Computed values

| Compound | Case | Theory | Remark | Density of atomic contacts across the interface between film-side O and electrode-side Si [per nm²] | Shortest O(film)–Si(electrode) distance [Å] | ⟨d⟩ of O(film)–Si(electrode) contacts [Å] | Density of atomic contacts across the interface between film-side Zr and electrode-side Si [per nm²] | Shortest Zr(film)–Si(electrode) distance [Å] | ⟨d⟩ of Zr(film)–Si(electrode) contacts [Å] |
|---|---|---|---|---|---|---|---|---|---|
| Pca2_1 Hf₀.₅Zr₀.₅O₂(001) ferroelectric capacitor with Si-terminated CoSi₂(001) electrodes under short-circuit boundary conditions | 8 cation planes thick, ordered alloy, fluorite-type CoSi2 strained to fit the film, abrupt single-domain model, polarization counted from cubic fluorite, with 1/2 O added and 1/2 H added for each outermost cation at its top interface, polarized toward the top interface, at the interface that the polarization points away from | r2SCAN+rVV10 | not checked against measurements; the electrode is strained by up to 5.1%; an electrode reconstructed | 7.6 | 1.68 | 1.68 | 11.4 | 3.10 | 3.28 |